Computed values

an As dangling bond (back-bonded to two Ga and one Al) near the Al2O3/As-terminated GaAs(001) interface (1.0 Å into the GaAs from interface 2, the lower As-terminated (001) face of GaAs against Al2O3, total charge +1, reaction: among the atoms of As-H, a step that breaks As-H and forms As-H and As-As) was studied in HISS + transition-state theory with a kT/h prefactor (remark: one path at one site in one model; a more direct path may be much lower; not checked against measurements), where its log10 kf (kf in s⁻¹, ZPE-corrected) at 125 °C equals -2.3 and its log10 kf (kf in s⁻¹, ZPE-corrected) at 400 °C equals 4.1.